Simulation summary

Calculations on In(EtCp) adsorbed on α-cristobalite SiO2(101) with 4.9 single silanols per nm² (non-dissociative adsorption, θ = 0.61 nm⁻²) with ωB97M-V//r2SCAN+rVV10 (remark: the same calculation in r2SCAN+rVV10 missed its lab check) yield a ΔE_ads (negative means binding) of -0.80 eV.
Calculations on SiH4 adsorbed on Si(111), with one F on each top Si atom (coverage 0.87 per nm², intact) with CCSD(T)-corrected RPA+rSE//r2SCAN+rVV10 (remark: not checked against measurements; an idealized termination) yield a ΔE_ads (negative means binding) of -0.13 eV.
With HSE06-D3//r2SCAN+rVV10, we obtain for hexafluorobutadiene adsorbed on amorphous Al2O3 with 7.2 F per nm² (non-dissociative adsorption, θ = 0.90 nm⁻²) (remark: not checked against measurements; one small patch, and a learned potential made the glass; the surface is metastable, as it has a lower form) a ΔE_ads (negative means binding) of -0.77 eV.
Calculations on octafluorocyclobutane adsorbed on fluorinated monoclinic HfO2(-111), with 18.3 F per nm² (coverage 0.76 per nm², intact) with HSE06-D3//r2SCAN+rVV10 (remark: not checked against measurements; the surface is metastable, as it has a lower form) yield a ΔE_ads (negative means binding) of -0.36 eV.